According to DFT-r2SCAN, Y₄Se₃STe₂ in C2, No. 5 has a volume of 31.7 Å³/atom.
At the DFT-PBEsol level, scandium orthotantalate in P2₁/c, No. 14 shows a mean electron effective mass of 0.64 m_e.
According to DFT-r2SCAN, PdNi₅ in Cmmm, No. 65 has a volume of 11.3 Å³/atom.
According to DFT-HSE06, BaSrPt₂Ge₆ in Amm2, No. 38 (-1.5% uniaxial strain along [001]) has a density of states within about 0.2 eV of the Fermi level of 0.286 states/eV per atom.